According to AK13, Cd₅OTe₄ (#119) (P = 1 GPa) has a directionally averaged hole effective mass (harmonic mean) of 1.119 mₑ.